First-principles data

When RbRuO₃ [P6₃/mmc] is calculated with DFT (r2SCAN), the theoretical density is 4.77 g/cm³, the energy relative to competing phases is 18 meV/atom and the cohesive energy E_c is 4.49 eV per atom.
We ran DFT (r2SCAN) on K₄OCl₂ [I4/mmm] and found that its average volume per atom is 29.2 A^3/atom.
Experiment gives Nb4NiSi (phase not stated) a band gap of 0 eV (a metal, no gap). We ran DFT (r2SCAN) on Nb₄NiSi [P4/nbm] (no spin) and found that its theoretical energy band gap is 0.00 eV.
In experiments on K2GeF6 (P-3m1), the density is 3.32 g/cm³. We ran DFT (r2SCAN) on trigonal K₂GeF₆ and found that its theoretical density is 3.50 g/cm³, its energy relative to competing phases is -76 meV/atom and its cohesive energy E_c is 4.21 eV per atom.
When FeCrO₂(OH)₂ [Cc] is calculated with r2SCAN+U, the maximum altermagnetic spin splitting is 0.27 eV, the average AM spin splitting is 0.045 eV and the altermagnetic (AM) stabilisation energy ΔE = min(E_non-AM) − min(E_AM) is 7.3 meV per magnetic atom.
We ran r2SCAN+rVV10 on K₃Ac₂Te₄I [Cm] and found that its theoretical density is 4.47 g/cm³, its energy relative to competing phases is 69 meV/atom, its cohesive energy E_c is 3.87 eV per atom and its total DOS at the Fermi energy is 0.00 per eV per atom.
When Sr₂MnVO₆ [I4/mmm] is calculated with DFT (r2SCAN), the magnetic moment is 0.40 Bohr magnetons per atom.
When Cs6AuO2Cl [P-6m2] is calculated with hybrid DFT (HSE06), the theoretical min. direct gap is 2.65 eV.
We ran DFT (r2SCAN) on Ti₅Mn₃N [P4/mmm] and found that its average volume per atom is 13.2 A^3/atom.
When Cs₅TaS₄Cl₂ [Pmmn] is calculated with hybrid DFT (HSE06), the magnetic moment is 0.00 Bohr magnetons per atom.
When LiLuO₂ [Pnnm] is calculated with hybrid DFT (HSE06), the average volume per atom is 11.5 A^3/atom.
We ran the learned potential PET-OMATPES, at its own relaxed structure and not DFT's on AcFe5As3 [P21/m] and found that its equilibrium volume predicted by a machine-learned interatomic potential is 17.03 A^3/atom, its MLIP formation energy (MLIP-relaxed structures) is -0.326 eV per atom and its energy relative to competing phases from a machine-learning potential at its own optimized geometries is 103 meV/atom.
We ran DFT (r2SCAN) on double perovskite Sr₂NiUO₆ and found that its magnetic moment is 0.00 Bohr magnetons per atom.
We ran DFT (r2SCAN) on Er₂AlGe₂ [Immm] and found that its theoretical density is 8.16 g/cm³, its energy relative to competing phases is 9 meV/atom and its total DOS at the Fermi energy is 0.48 per eV per atom.
We ran DFT (r2SCAN) on Li₄HfO₃F₂ [Immm] and found that its theoretical density is 5.24 g/cm³, its energy relative to competing phases is 21 meV/atom and its cohesive energy E_c is 5.35 eV per atom.
We ran HSEsol on BaSrHg₂O₄ [R-3m] and found that its theoretical energy band gap is 4.01 eV.
We ran r2SCAN+U on Be₂FeAlO₄ [P-3m1] (remark: the magnetic order is undecided) and found that its magnetic moment is 0.38 Bohr magnetons per atom.
We ran DFT (r2SCAN) on ThMn₂C₂ [P-3m1] and found that its enthalpy of formation is -0.17 eV per atom.
In the lab, CoF3 (rhombohedral VF3 type, R-3c) shows an ordered moment of 4.4 μB (for Co, neutron diffraction). When CoF3 [P42/mnm] is calculated with r2SCANh, the maximum on-site magnetic moment is 3.11 Bohr magnetons, the saturation magnetisation μ_0M_s is 0.00 T and the E(lowest non-FM order) − E(FM) is -77 meV per magnetic atom.
We ran DFT (PBE) on TiTa4O5 [C2/m] and found that its magnetic moment is 0.00 Bohr magnetons per atom.
We ran r2SCANh on Na₃LiSn₂O₆ [C2/m] and found that its enthalpy of formation is -1.96 eV per atom.
We ran DFT (r2SCAN) on PdP₃ [Im-3] and found that its average volume per atom is 17.1 A^3/atom.
When Ba₃Mn₂O₈ [R-3m] is calculated with DFT (PBE), the enthalpy of formation is -2.34 eV per atom.
We ran DFT (r2SCAN) on Ta₃VC₃ [R3m] and found that its theoretical density is 12.76 g/cm³, its energy relative to competing phases is 38 meV/atom, its cohesive energy E_c is 8.00 eV per atom and its total DOS at the Fermi energy is 0.29 per eV per atom.
When FeAu₃Cl₆ [R-3] is calculated with r2SCAN+rVV10, the magnetic moment is 0.00 Bohr magnetons per atom.
We ran HSEsol on AgBr₂ [R-3m] and found that its magnetic moment is 0.00 Bohr magnetons per atom.
We ran r2SCAN+rVV10 on TlCu₂Br₃ [Cmcm] and found that its average volume per atom is 26.0 A^3/atom.
We ran DFT (r2SCAN) on Ba₃(BO₃)₂ [C2/c] and found that its theoretical density is 4.91 g/cm³, its energy relative to competing phases is -91 meV/atom and its cohesive energy E_c is 6.26 eV per atom.
We ran DFT (PBE) on FeBe [P4/mmm] and found that its maximum on-site magnetic moment is 1.71 Bohr magnetons, its saturation magnetisation μ_0M_s is 1.07 T, its abs((N_↑ − N_↓)/(N_↑ + N_↓)) at E_F is 77 % and its E(lowest non-FM order) − E(FM) is 4 meV per magnetic atom.
When NpCoB₄ [I4/mmm] is calculated with DFT (r2SCAN), the enthalpy of formation is -0.53 eV per atom.
When LaCrSe3 [Pnma] is calculated with DFT (PBE), the average volume per atom is 22.6 A^3/atom.
We ran DFT (PBE) on BaRu2Ge2 [I4/mmm] and found that its enthalpy of formation is -0.44 eV per atom.